Simulation summary

compound & space group & functional & enthalpy of mixing ΔH_mix with respect to pure Fm-3m nickel and Fm-3m cobalt [meV atom⁻¹] & νH & aggregate compressional wave velocity VP [km s⁻¹] & shear sound speed (polycrystalline) [km s⁻¹] & elastic Debye temperature θD [K] \\
\hline
CoNi7 & Fm-3m & PET-OMat-S (machine-learned potential) & 3.111 & 0.290 & 5.962 & 3.244 & 487.8 \\